First-principles data

Compound, System, Method, Remark, Cu 2p3/2 core-level binding energy relative to EF (calibrated against one experimental peak) [eV], Cu 2p3/2 core-level shift with respect to the substrate line [eV], Cu 2p3/2 initial-state shift vs. the substrate line [eV], Final-state term of ΔEB(Cu 2p3/2) relative to the substrate peak [eV]
clean Cu(111), "surface Cu atom (bonded to 9 Cu, and to N of the adsorbate; 0.2 Å above the adsorbate-free surface's top heavy atom; one of 2 alike) beside intact adsorbed SiMe(NMe2)3, at a coverage of 1.14/nm²", r2SCAN ΔSCF on r2SCAN+rVV10 geometries, "its lab check passed, but had no case like this", 932.44, -0.36, -0.40, 0.04